Computed values

compound, system, theory, remark, result
free-standing (011) slab of polar orthorhombic (Pca21) HfO₂ with 8 cation layers, "polar axis [001], HF-covered surfaces (1 HF/37 Å² each)", one-shot HSE06 on r2SCAN+rVV10 orbitals and geometries, not checked against measurements; it may have no barrier to the lower form; sensitive to the arrangement of H; only metastable; the k-mesh can miss a band edge, electron affinity from the bulk CBM at the positive polar surface 1.48 eV; electron affinity from the bulk CBM at the negative polar surface 3.74 eV
"slab model of the monoclinic Hf₀.₅Zr₀.₅O₂ (111) surface (P21/c, free-standing, 2 cation layers)", "interleaved Hf and Zr planes, top and bottom surfaces each with 4 H₂O adsorbed per 49 Å² cell", r2SCAN+rVV10, not checked against measurements; sensitive to the arrangement of H; the k-mesh can miss a band edge, "EA (bulk band edge, higher-vacuum-level surface) 2.24 eV; χ (bulk CBM, lower-E_vac side) 2.08 eV"
free-standing (011) slab of polar orthorhombic (Pca21) ZrO₂ with 6 cation layers, "polar c axis, 38 Å² surface cell with 3 H₂O adsorbed per face and 1 H⁺ moved from the P+ face to the P− face", HSE06 on r2SCAN+rVV10 geometries, not checked against measurements; sensitive to the arrangement of H; the k-mesh can miss a band edge, electron affinity from the bulk CBM at the positive polar surface 1.75 eV; electron affinity from the bulk CBM at the negative polar surface 1.38 eV